Simulation summary

## Y₂P₄O₁₃ in C222₁, orthorhombic
DD-r²SCANH with spin-orbit coupling results
Eg^dir − Eg (DD-r2SCANH): 0.00 eV

## LiCaGaF6 in P-31c
DD-r²SCANH with spin-orbit coupling results
Eg^dir − Eg (DD-r2SCANH): 0.05 eV

## tetragonal strontium hafnium oxide in I4/mcm, tetragonal
DD-r²SCANH with spin-orbit coupling results
Eg^dir − Eg (DD-r2SCANH): 0.00 eV

## Rb₄SeBr₂ in I4₁/amd, tetragonal
DD-r²SCANH with spin-orbit coupling results
Eg^dir − Eg (DD-r2SCANH): 0.02 eV